According to r2SCAN + spin-orbit coupling, AgAl₂AuO₄ in P6̄m2, No. 187 (remark: The undoped crystal's own electrons and holes change the coefficient by 10 μV/K or more up to 10¹⁸ per cm³ at 600 K and up to 10¹⁹ at 900 K, and the second set's often at heavier doping and lower temperature too. Those values hang on the gap, and on giving electrons and holes the same relaxation time. r2SCAN usually makes a gap too narrow. HSE06 gives these bands a gap of 1.36 eV) has an intrinsic Seebeck coefficient at 300 K with DOS scattering of -895 μV/K.

At the HSE06 + spin-orbit coupling level, Cu2AuSbS4 in I-42m shows an intrinsic Seebeck coefficient at 300 K with DOS scattering of -532 μV/K, an intrinsic Seebeck coefficient at 600 K with DOS scattering of -255 μV/K and an intrinsic Seebeck coefficient at 900 K with DOS scattering of -168 μV/K.

At the HSE06 + spin-orbit coupling level, BiInS₂ in C2/c, No. 15 shows an intrinsic Seebeck coefficient at 300 K with DOS scattering of -2 μV/K, an intrinsic Seebeck coefficient at 600 K with DOS scattering of -4 μV/K and an intrinsic Seebeck coefficient at 900 K with DOS scattering of -6 μV/K.

At the HSE06 + spin-orbit coupling level, BiScSe3 in P21/m shows an intrinsic Seebeck coefficient at 900 K with DOS scattering of -1 μV/K.

According to HSE06 + spin-orbit coupling, Ca₂SrTe₃ in P3̄m1, No. 164 has an intrinsic Seebeck coefficient at 900 K with DOS scattering of -104 μV/K.

According to HSE06 + spin-orbit coupling, Ag₄CdGe₂S₇ in Cc, No. 9 has an intrinsic Seebeck coefficient at 900 K with DOS scattering of -997 μV/K.

At the HSE06 + spin-orbit coupling level, AgCuHgSiS4 in I-4 shows an intrinsic Seebeck coefficient at 900 K with DOS scattering of -782 μV/K.

According to r2SCAN + spin-orbit coupling, In2Te2S in C2/m has an intrinsic Seebeck coefficient at 600 K with DOS scattering of -795 μV/K.

According to r2SCAN + spin-orbit coupling, Ca3Cu2Zn2As4 in P-3m1 (remark: The undoped crystal's own electrons and holes change the coefficient by 10 μV/K or more up to 10¹⁸ per cm³ at 300 K, up to 10¹⁹ at 600 K and up to 10²⁰ at 900 K, and the second set's often at heavier doping and lower temperature too. Those values hang on the gap, and on giving electrons and holes the same relaxation time. r2SCAN usually makes a gap too narrow. HSE06 gives these bands a gap of 0.61 eV) has an intrinsic Seebeck coefficient at 300 K with DOS scattering of 4 μV/K.

According to HSE06 + spin-orbit coupling, CdIn₄P₄Se in R3m, No. 160 has an intrinsic Seebeck coefficient at 600 K with DOS scattering of -1032 μV/K.

At the r2SCAN + spin-orbit coupling level, ClLaTe in P4/nmm, No. 129 (remark: The undoped crystal's own electrons and holes change the coefficient by 10 μV/K or more up to 10¹⁹ per cm³ at 900 K, and the second set's often at heavier doping and lower temperature too. Those values hang on the gap, and on giving electrons and holes the same relaxation time. r2SCAN usually makes a gap too narrow. HSE06 gives these bands a gap of 0.89 eV) shows an intrinsic Seebeck coefficient at 300 K with DOS scattering of -744 μV/K.

At the HSE06 + spin-orbit coupling level, As₃GeInZn in Cm, No. 8 shows an intrinsic Seebeck coefficient at 300 K with DOS scattering of -417 μV/K, an intrinsic Seebeck coefficient at 600 K with DOS scattering of -208 μV/K and an intrinsic Seebeck coefficient at 900 K with DOS scattering of -143 μV/K.

At the r2SCAN + spin-orbit coupling level, Ag₂S₅Sr₂Zr in C2/m, No. 12 (remark: The undoped crystal's own electrons and holes change the coefficient by 10 μV/K or more up to 10¹⁸ per cm³ at 600 K and up to 10¹⁹ at 900 K, and the second set's often at heavier doping and lower temperature too. Those values, of which some even have their sign reversed, hang on the gap, and on giving electrons and holes the same relaxation time. r2SCAN usually makes a gap too narrow. HSE06 gives these bands a gap of 1.16 eV) shows an intrinsic Seebeck coefficient at 600 K with DOS scattering of -18 μV/K.

According to r2SCAN + spin-orbit coupling, Ba₃OSb₂ in Pbam, No. 55 (remark: The undoped crystal's own electrons and holes change the coefficient by 10 μV/K or more up to 10¹⁸ per cm³ at 600 K and up to 10¹⁹ at 900 K, and the second set's often at heavier doping and lower temperature too. Those values, of which some even have their sign reversed, hang on the gap, and on giving electrons and holes the same relaxation time. r2SCAN usually makes a gap too narrow. HSE06 gives these bands a gap of 0.90 eV) has an intrinsic Seebeck coefficient at 300 K with DOS scattering of 149 μV/K, an intrinsic Seebeck coefficient at 600 K with DOS scattering of -27 μV/K and an intrinsic Seebeck coefficient at 900 K with DOS scattering of -22 μV/K.

At the r2SCAN + spin-orbit coupling level, BaMgAsF in P4/nmm shows an intrinsic Seebeck coefficient at 900 K with DOS scattering of -971 μV/K.

At the r2SCAN + spin-orbit coupling level, As₂Ba₂Ca₂O in I4/mmm, No. 139 (remark: The undoped crystal's own electrons and holes change the coefficient by 10 μV/K or more up to 10¹⁸ per cm³ at 900 K, and the second set's often at heavier doping and lower temperature too. Those values hang on the gap, and on giving electrons and holes the same relaxation time. r2SCAN usually makes a gap too narrow. HSE06 gives these bands a gap of 0.97 eV) shows an intrinsic Seebeck coefficient at 300 K with DOS scattering of -345 μV/K.

At the HSE06 + spin-orbit coupling level, BaZrN2 in P4/nmm shows an intrinsic Seebeck coefficient at 900 K with DOS scattering of -1004 μV/K.

According to r2SCAN + spin-orbit coupling, Sc2Rh5GeB2 in P4/mbm (remark: The undoped crystal's own electrons and holes change the coefficient by 10 μV/K or more up to 10²¹ per cm³ at 300 K, up to 10²¹ at 600 K and up to 10²¹ at 900 K, and the second set's often at heavier doping and lower temperature too. Those values, of which some even have their sign reversed, hang on the overlap, and on giving electrons and holes the same relaxation time. r2SCAN can close a real gap. HSE06 gives these bands no gap) has an intrinsic Seebeck coefficient at 300 K with DOS scattering of 0 μV/K and an intrinsic Seebeck coefficient at 600 K with DOS scattering of -7 μV/K.

At the HSE06 + spin-orbit coupling level, Ba4Si2Te5Se3 in P1 shows an intrinsic Seebeck coefficient at 900 K with DOS scattering of 318 μV/K.

According to HSE06 + spin-orbit coupling, β-LaS₂ has an intrinsic Seebeck coefficient at 600 K with DOS scattering of -1033 μV/K.

At the HSE06 + spin-orbit coupling level, As₃CuO₈ in C2/m, No. 12 shows an intrinsic Seebeck coefficient at 600 K with DOS scattering of -787 μV/K and an intrinsic Seebeck coefficient at 900 K with DOS scattering of -525 μV/K.

According to r2SCAN + spin-orbit coupling, Sb₈Te₉ in R3̄m, No. 166 (remark: The undoped crystal's own electrons and holes change the coefficient by 10 μV/K or more up to 10¹⁹ per cm³ at 300 K, up to 10²⁰ at 600 K and up to 10²⁰ at 900 K, and the second set's often at heavier doping and lower temperature too. Those values, of which some even have their sign reversed, hang on the overlap, and on giving electrons and holes the same relaxation time. r2SCAN can close a real gap. HSE06 gives these bands no gap) has an intrinsic Seebeck coefficient at 900 K with DOS scattering of -17 μV/K.

At the HSE06 + spin-orbit coupling level, AlCo₂SbTa₂ in I4̄2d, No. 122 shows an intrinsic Seebeck coefficient at 600 K with DOS scattering of 26 μV/K.

According to r2SCAN + spin-orbit coupling, BaNpO₄(OH)·H₂O in P1̄, No. 2 (remark: The undoped crystal's own electrons and holes change the coefficient by 10 μV/K or more up to 10¹⁹ per cm³ at 900 K, and the second set's often at heavier doping and lower temperature too. Those values, of which some even have their sign reversed, hang on the gap, and on giving electrons and holes the same relaxation time. r2SCAN usually makes a gap too narrow. HSE06 gives these bands a gap of 3.18 eV; The electrons are so heavy that they may hop rather than move in bands, which the calculation assumes) has an intrinsic Seebeck coefficient at 900 K with DOS scattering of 779 μV/K.